1. monoclinic ZrO2 (P21/c), N on O's site next to N on O's site, charge +1, spin 1/2, on the O site with 3 Zr at a mean 2.09 Å and the O site with 3 Zr at a mean 2.09 Å, about C1 symmetry, nucleus: Zr with 5 O at 2.10 to 2.19 Å and 2 N at 2.11 to 2.21 Å, 2.11 Å from the atom with the most spin: DD-PBE0 on HSE06 geometries (remark: the isotropic part is numerically unsure by about 3 MHz; the isotropic part lacks core polarization) isotropic ⁹¹Zr hyperfine coupling a 4.97 MHz